Simulation summary

ZnPdLa3, thin (110)-oriented layer, around 10 Å in thickness, indices relative to the ordered structure's axes, outermost La exchanged for Ce; DFT-PBEsol; electron work function 3.13 eV
InCaN, thin (100)-oriented layer, around 11 Å in thickness, indices relative to the ordered structure's axes; DFT-HSE06 (remark: doubtful); electron work function 3.01 eV
ZnAgScY [F-43m], (110)-oriented surface, film thickness 7.3 Å; DFT-r2SCAN; electron work function 3.58 eV
Ca6PdAu5 [Cmmm], (010) surface, 15.1 Å film; r²SCAN+SOC; electron work function 2.90 eV
ScPtGe [Pnma], (001) surface, 3.7 Å film; HSE03; electron work function 3.16 eV
Al3Ga2Mg2 [C2/m], (100)-oriented surface, film thickness 4.7 Å; DFT-HSE06; electron work function 4.11 eV
TaNb8, (100) film, about 10 Å thick, with Hf for the outermost Nb; optPBE-vdW; electron work function 3.67 eV
triclinic WCuO4 [P-1], (110)-oriented surface, film thickness 6.9 Å; DFT-PBEsol (remark: not the ground state); electron work function 6.34 eV
Al5AgCo4 [P4/mmm], (110)-oriented surface, film thickness 8.0 Å; r²SCAN+rVV10; electron work function 4.89 eV
SnPd4Y2 [R-3m], (10-11)-oriented surface, film thickness 11.6 Å; TM; electron work function 3.39 eV
Ni2Ir5Fe2, thin (001)-oriented layer, around 11 Å in thickness, indices relative to the ordered structure's axes, outermost Fe exchanged for Mn; DFT-PBEsol; electron work function 5.07 eV
Al4Rh3 [R-3m], (0001)-oriented surface, film thickness 13.4 Å; DFT-HSE06; electron work function 4.43 eV
In2La6Sb, thin (10-10)-oriented layer, around 8 Å in thickness, indices relative to the ordered structure's axes, outermost In exchanged for Zn; AM05; electron work function 1.86 eV
ZnMgO2 [P4/nmm], (100)-oriented surface, film thickness 4.5 Å; DFT (LDA); electron work function 4.78 eV
Au3Sn2 [Fdd2], (010) surface, 7.0 Å film; DFT-r2SCAN; electron work function 4.47 eV
Pd3PtW2, thin (110)-oriented layer, around 9 Å in thickness, indices relative to the ordered structure's axes; OFR2; electron work function 5.07 eV